First-principles data

Crystal, Space group, Case, Functional, Remark, Result
aqueous ligand substitution [HfCl₃(OH)(H₂O)₂] + H⁺ + Cl⁻ → [HfCl₄(H₂O)₂] + H₂O, -, -, DLPNO-CCSD(T)/CBS//B3LYP-D4 plus ωB97M-V/SMD solvation with no outer waters and a literature proton hydration energy, "not checked against measurements, and ωB97M-V/SMD's mean absolute error on binding constants is 8.1 log units", log10 equilibrium constant (25 °C) 5.3
a-InGaZnO₄ obtained at a quenching rate of 270 K ps⁻¹, -, "Ga atom (bonded to 4 O; 3.54 Å from the defect) at an O vacancy holding one H (charge +1; as H on metal; the missing O was bonded to 2 In, 1 Ga and 1 Zn; nearest metals In at 2.0 Å, Zn at 2.2 Å, In at 2.8 Å, Ga at 3.3 Å and Ga at 3.5 Å)", DFT-r2SCAN, "not checked against measurements; a learned potential made the glass; includes a lasting rearrangement of the glass; without the cell's charged background, about 0.2 eV higher per unit of positive charge; with the core hole its sign may differ", initial-state Ga 1s core-level binding energy shift relative to the Ga average in the defect-free film -0.03 eV; initial-state Ga 1s core-level binding energy shift relative to the same atom in the defect-free structure -0.05 eV
gas-phase reaction ZnCl(OEt) → ZnHCl + MeCHO, -, -, PBE0-D3(BJ), -, absolute wavenumber of the transition state's imaginary normal mode 609 cm-1; C···H separation in the TS structure for the bond undergoing scission 1.659 Å; Zn···O separation in the TS structure for the bond undergoing scission 1.991 Å; R_TS(Zn-H) for bond formation 1.641 Å
"fluorinated monoclinic HfO2(-111), with 18.3 F per nm²", -, "ligand transfer F* + Al(CH3)3 → CH3* + AlF(CH3)2, which hands CH3 to a top Hf atom (originally bonded to 5 F and 3 O), 1.31 nm² cell", r²SCAN+rVV10, "this method missed its lab check on barriers; a higher saddle may lie on the way; the starting site has a lower form; the surface is metastable, as it has a lower form", "ΔE‡ relative to the adsorbed state 0.36 eV; saddle-point energy relative to the separated reactants -0.44 eV; reverse activation barrier relative to the adsorbed products 0.83 eV; maximum energy climb along the path through desorption, from any state to a later one 1.50 eV"
GaAs (F-43m) with Zn on 6.25% of the Ga sites (1.4×10²¹ cm⁻³), -, "periodic array of neutral dopants, at the undoped r2SCAN lattice", DFT-r2SCAN, -, mean linear eigenstrain of the cell -0.074 %; dopant lattice expansion coefficient β = (Δa/a)/N -0.54 Å³
gas-phase ligand exchange Pt(MeCp)(CH3)3 + AlH3 → PtH(MeCp)(CH3)2 + AlH2(CH3), -, -, PW6B95-D3(BJ)//ωB97X-D3(BJ), not checked against measurements; a run didn't converge, singlet TS enthalpy at 298 K with respect to the isolated reactants (step 2 of 2) -29.4 kJ/mol
"biaxially strained H-covered Si(001)-(2×1), ε = −1.5%", -, "reaction H* + H* → H2(g) (recombinative desorption) at the two atoms of one dimer (Si-H and Si-H), lateral cell area of 2.29 nm²", RPBE//r²SCAN+rVV10, not checked against measurements, "reaction energy to the separated products 1.83 eV; reaction energy to the adsorbed products, before desorption 1.84 eV; energy required to desorb the gaseous product -0.01 eV"
perovskite SrTiO₃/CaHfO₃ (110) superlattice, -, "1 and 1 cation planes in turn, stress-free, space group Ccc2, pseudocubic axes a ≤ b", PBEsol on r²SCAN+rVV10 geometries, not checked against measurements, average a-axis dynamical effective charge of strontium 2.47 e; mean strontium dynamical effective charge along the b axis 2.47 e; ⟨Z*_cc⟩ of Sr 2.60 e; average a-axis dynamical effective charge of calcium 2.50 e; mean calcium dynamical effective charge along the b axis 2.50 e; ⟨Z*_cc⟩ of Ca 2.55 e
(010)-oriented monoclinic HfO₂ between two (001)-oriented TiN electrodes with O added at an areal density of 3.7 nm⁻², -, model's 48 O atoms bonded to three Hf in the monoclinic HfO2(010) in a stack, PBEsol on r²SCAN geometries, atoms' shifts narrowly missed their lab check; one small model of the interface; the shift's zero is unsure by a few tenths of an eV, "average initial-state O 1s core-level shift relative to the mean binding energy 3–5.5 Å from the metal in monoclinic HfO₂(010) -0.20 eV; lowest O 1s binding-energy shift in the initial-state approximation, with respect to the average for atoms 3–5.5 Å from the metal in monoclinic HfO₂(010) -0.35 eV; max. initial-state O 1s BE shift vs. the mean line in m-HfO₂(010) 3–5.5 Å from the metal 0.14 eV"
"thermal ALD of IrAl on Al/Ir-terminated IrAl(110) from Ir(acac)(CO)2, then Al(CH3)3", -, "doses: 10 Pa for 2 s then 100 Pa for 10 s, with 5 s purges, acac: acetylacetonate", a mean-field microkinetic model on r²SCAN+rVV10//rev-vdW-DF2 (worse than guessing on published processes), "this model missed its lab check; growth from the precursor alone may be false; the model has no sink for the precursor's carbon, so any that stays limits growth; the cycles deposit an excess of the co-reactant's metal, with solid C favoured; the co-reactant alone keeps depositing its own metal", net Al growth per cycle at 400 °C 1.4 atoms/nm²; net Ir growth per cycle at 400 °C 0.00 atoms/nm²
the gas-phase dissociation ZnEt2(PMe3)⁻ (in loosely held pieces) → ZnEt(PMe3)⁻ (as loosely held pieces) + C2H5, -, -, ωB97M-V//ωB97X-D3(BJ), not checked against measurements; the ion is at best metastable; a dipole-bound anion wouldn't show in this basis, dissociation energy D_0 1.55 eV
reactant complex of the gas-phase reaction Hf(CH3O)3Cp + SiH3NHSiH3 → Hf(N(SiH3)2)(CH3O)2Cp + CH3OH, -, singlet; second reactant: a molecular model of an imide bridge; surface modeled: silicon nitride, ωB97X-D3(BJ), -, entropy change from the isolated reactants at 298 K and 1 bar -237.0 J/(mol K); Hirshfeld charge of the first reactant fragment -0.02 e
bare Cu(111) surface, -, "reaction C6H6N* + H2O → aniline + OH* at a full inhibitor layer of aniline (bound by aniline → C6H6N* + ½ H2; 5.4 per nm²), slab cell with a surface area of 1.48 nm²", optB88-vdW//r²SCAN+rVV10, r2SCAN+rVV10 missed its lab check on layers' densities and losses; the reference surface relaxed to a lower form, "ΔE‡ (from the adsorbed state) 0.24 eV; ΔE‡ relative to the separated reactants 0.20 eV; ΔE, separated reactants → adsorbed products 0.00 eV; E(separated products) − E(separated reactants) 0.34 eV; ΔE_rxn (separated reactants → separated products, surface annealed) 0.17 eV; energy of desorption of the volatile product 0.33 eV"
gas-phase reaction ReBr → Re + Br, -, -, a collision-limit estimate on ωB97M(2)//PBE0-D3(BJ), not checked against measurements; a ground state's spin is unsure, "log10(k∞,max/s⁻¹) at 200 °C -13.0; log10(k∞,max/s⁻¹) at 300 °C -8.2; log10(k∞,max/s⁻¹) at 400 °C -4.9"
Pbcn Hf₀.₅Zr₀.₅O₂ (101) slab in vacuum (8 cation layers), -, "indices based on a 4.9 × 5.7 × 5.2 Å unit cell, layered Hf/Zr ordering, bare surfaces", one-shot HSE06 on r²SCAN+rVV10 orbitals and geometries, this method missed its lab check; it may have no barrier to the lower form; only metastable; the k-mesh can miss a band edge, bulk-based ionization potential (IP) of the surface with higher E_vac 7.96 eV; ionization energy (IE) from the bulk VBM to the lower of the two faces' vacuum levels 7.04 eV
CoCl₂ in its bulk form, R-3m, etch reaction CoCl2(s) + 2 H2(g) → CoH2(g) + 2 HCl(g), ωB97M-V//r²SCAN+rVV10, only r2SCAN+rVV10 has a lab check's verdict, overall reaction energy per atom removed 5.55 eV
amorphous Si₃N₄ with surface densities of 4.3 NH₂ and 4.3 NH per nm², -, "reaction [C5H7O2]* + Hf(NMe2)4 → NMe2* + [C5H7O2]Hf(NMe2)3 (Hf(NMe2)4 = tetrakis(dimethylamido)hafnium) at a full inhibitor layer of acetylacetone (enol) (bound by Hacac + NH2* → C5H7O2* + NH3; 3.4 per nm²), less one molecule per cell,, 1.16 nm² supercell, gas pressure 10 Pa", transition-state theory on rev-vdW-DF2//r²SCAN+rVV10, "not checked against measurements; from a constrained structure, not a true saddle; its edge-sharing tetrahedra may be unusually reactive; one patch of a glass that a learned potential made; the final products' energy is unknown; the slab has a lower form; with estimated vibrations", "log10 of the net rate per site in s⁻¹ at 150 °C, for this reaction in the absence of competing ones -45.7; log10 of the net rate per site in s⁻¹ at 250 °C, for this reaction in the absence of competing ones -38.2; log10 of the net rate per site in s⁻¹ at 350 °C, for this reaction in the absence of competing ones -33.1"
tetragonal (P42/nmc) HfO₂ doped with 6.25 at.% Si (cation basis), -, "in-plane lattice fixed to the polar phase's (111) plane at -2% biaxial strain, most stable orientation of this phase, one Hf₃₀Si₂O₆₄ special quasirandom structure", DFT-r2SCAN, "the same calculation in r2SCAN+rVV10 missed its lab check; the tetragonal cell is distorted, and is tetragonal only on average", "energy difference from the polar Pca2_1 film, E − E_film(Pca2_1) -59.7 meV per formula unit"
pristine Ir(111), -, "N atom (bonded to 2 C and Ti) of intact adsorbed Ti(NMe2)4, areal coverage of 0.98 per square nanometer", RPBE ΔSCF on r²SCAN+rVV10 geometries, "not checked against measurements; the hole is probably overscreened in this small cell; a charge-transfer final state, so the main line may lie higher", N 1s binding energy shift with respect to N bound to 2 C and one Ti in gas-phase TDMAT (work function of the adsorbate-free surface added) 0.29 eV
O interstitial at the CoSi₂(111)/3C-SiC(111) coincidence interface with both sides Si-terminated, -, "1.10 nm² of interface per solute atom, surface cell ratio 9:13, relative rotation 13.9°, residual SiC strain 1.5% / 1.5%", DFT-r2SCAN, "not checked against measurements; an idealized interface, with no sites tried inside the SiC", surface segregation energy of an interstitial solute from bulk CoSi₂ onto the CoSi₂ fracture surface (< 0 when bound) -1.58 eV
"aqueous conversion of [La(NH3)(OH)(H2O)7]²⁺ (tricapped trigonal prismatic, singlet) to [La(NH3)(OH)(H2O)6]²⁺ (square antiprismatic, singlet)", -, water in the balanced reaction taken as liquid, LC-ωPBE-D3(BJ)/SMD//B3LYP-D4 with no outer waters, not checked against measurements, change in standard Gibbs free energy at 25 °C -13.6 kJ/mol
bare Mo(110) surface, -, "reaction AlEt3 → AlEt2* + Et* (AlEt3 = triethylaluminium) at a full inhibitor layer of butanethiol (bound by BuSH → C4H9S* + ½ H2; 5.9 per nm²), less one molecule per cell,, 1.54 nm² supercell, gas pressure 10 Pa", transition-state theory on rev-vdW-DF2//r²SCAN+rVV10, "not checked against measurements; from a constrained structure, not a true saddle; the inhibitors move aside, over an unknown barrier; the top may be a constrained point on the way into the layer; with estimated vibrations", log10 of the rate constant from the adsorbed state in s⁻¹ at 250 °C -20.8
amorphous In-Ga oxide (In:Ga = 1:2), -, "Ga atom (bonded to 4 O; 3.31 Å from the defect) at an O vacancy holding one H (charge -1; as H on metal; the missing O was bonded to 4 Ga; nearest metals Ga at 1.7 Å, Ga at 2.0 Å, Ga at 2.2 Å, Ga at 2.2 Å and Ga at 3.3 Å)", DFT-r2SCAN, "not checked against measurements; a learned potential made the glass; it may ionize in a larger cell; metals trap two of the electrons, and in HSE06 such forms are almost never as stable as charge +1; without the cell's charged background, about 0.2 eV higher per unit of positive charge; with the core hole its sign may differ", initial-state Ga 1s core-level binding energy shift relative to the Ga average in the defect-free film -0.26 eV; initial-state Ga 1s core-level binding energy shift relative to the same atom in the defect-free structure -0.30 eV
aqueous cleavage of the Si-O bond of SiF2-O in the ring SiF2O(SiH2O)4 (a cluster model of SiO2) by F⁻, -, "3 additional explicit water molecules, 1 M etchant, associative mechanism", ωB97M-V/C-PCM//B3LYP-D4, this method missed its lab check; the change with temperature is unreliable, "log10 k (Eyring, per bond, k in s⁻¹, 80 °C, 1 M etchant) 5.1"
clean (001) surface of C54-TiSi₂, -, "(1,3-cyclohexadiene)(p-cymene)ruthenium adsorbed, slab cell with a surface area of 1.57 nm²", r²SCAN+rVV10, the adsorbed molecule has a nearly broken bond; the slab has a lower form, "shortest Ru–Si distance between the molecule and the surface (Ru in the molecule, Si in the surface) 2.38 Å; shortest C–Ti distance between the molecule and the surface (C in the molecule, Ti in the surface) 2.36 Å; shortest H–Ti distance between the molecule and the surface (H in the molecule, Ti in the surface) 1.98 Å; relative lengthening of the molecule's most elongated Ru-C bond upon adsorption 79 %; sum of the Bader net atomic charges over the adsorbed molecule -0.95 e"
rutile SnO2, P42/mnm, "vacancy of Sn, charge -1, spin 1/2, about C1 symmetry, nucleus: Sn with 6 O at 1.95 to 2.10 Å, 4.43 Å from the atom with the most spin", r²SCAN on HSE06 geometries, the state is in doubt, ∫(ρ↑ − ρ↓) dV over the atom's Voronoi cell 0.000 electrons
alpha-aluminum oxide, R-3c, "C_Al, charge -1, atom: C with 3 O at 1.50 Å and 1 Al at 2.10 Å, part of the defect", DFT-r2SCAN, -, net Bader charge on C in the ground state 0.82 e
HfSiO4, I41/amd, "vacancy of O next to a vacancy of Si, charge -3, spin 1/2, about Cs symmetry, nucleus: Si with 4 O at 1.63 Å, 2.93 Å from the atom with the most spin", DFT-HSE06, -, ∫(ρ↑ − ρ↓) dV over the atom's Voronoi cell 0.009 electrons; atomic s spin population ρ_s (PAW sphere) 0.005 electrons; p contribution to the site's PAW-sphere spin magnetisation 0.002 electrons; d-orbital spin population in the atom's PAW sphere 0.002 electrons
AlN(10-10) surface terminated by one NH₂ per top-layer Al and one H per top-layer N, -, "reaction N-AlMeCl* + NH3 → N-AlCl(NH2)* + CH4 (co-reactant's ligand exchange; following N-H* + AlMe2Cl → N-AlMeCl* + CH4; the grafted Al is bonded to one N and one NH2 of the surface), lateral cell area of 0.93 nm²", transition-state theory on HSE06-D3(BJ)//r²SCAN+rVV10, r2SCAN+rVV10 missed its lab check on barriers, "lg(r/s⁻¹) per free surface site, gas → TS, 1 Torr, 100 °C -13.3; lg(r/s⁻¹) per free surface site, gas → TS, 1 Torr, 200 °C -9.9; lg(r/s⁻¹) per free surface site, gas → TS, 1 Torr, 300 °C -7.7; lg(r/s⁻¹) per free surface site, gas → TS, 1 Torr, 400 °C -6.1; lg(k/s⁻¹), adsorbed state → TS, at 100 °C -7.7; lg(k/s⁻¹), adsorbed state → TS, at 200 °C -3.3"
grain-boundary self-diffusion of Ag along the Σ5 (310)[001] STGB in fcc Ag, -, -, RPBE, the same calculation in r2SCAN missed its lab check, "activation energy for diffusion along [001] (including any defect formation energy) 0.44 eV; activation energy for diffusion along [1-30] (including any defect formation energy) 0.62 eV; activation energy difference relative to bulk diffusion, along the easiest direction -0.75 eV"
amorphous InGaZnO_x (In/Ga/Zn molar ratio 5/1/6), -, "In atom (with a share of the trapped electrons; neighbours O at 2.15, 2.17, 2.18, 2.22 and 2.29 Å; nearest metal In at 2.94 Å; 1.89 Å from the defect) at an O vacancy holding one H (charge -1; as H on metal; the missing O was bonded to 2 In and 2 Zn; nearest metals In at 1.6 Å, In at 1.9 Å, In at 2.5 Å, Zn at 2.5 Å and Zn at 2.8 Å)", DFT-r2SCAN, "not checked against measurements; a learned potential made the glass; it may ionize in a larger cell; metals trap two of the electrons, and in HSE06 such forms are almost never as stable as charge +1; includes a lasting rearrangement of the glass; without the cell's charged background, about 0.2 eV higher per unit of positive charge; with the core hole its sign may differ", initial-state In 1s core-level binding energy shift relative to the In average in the defect-free film -0.04 eV; initial-state In 1s core-level binding energy shift relative to the same atom in the defect-free structure 0.45 eV
adsorbed H₂Se on bare W(110), -, "not dissociated, surface concentration 0.88E14 cm-2", RPBE, "at best metastable, as a reacted form is lower in r2SCAN+rVV10", d_min(Se_ads-W_surf) 2.63 Å